Calculated properties

- TiCl3, sheet, +2% uniaxial strain along a shortest lattice vector: PBEsol calculated energy gap 0.21 eV
- tetragonal CBrN (space group P4/nmm), at 1 GPa: rVV10 calculated energy gap 4.34 eV
- monoclinic MoWNbSe6 (space group Cm), -3% biaxial strain in the (010) plane: GFN1-xTB (tight binding) calculated energy gap 0.00 eV
- orthorhombic TeO2Cl2 (space group Fdd2): HSE06+D3(BJ) calculated energy gap 3.69 eV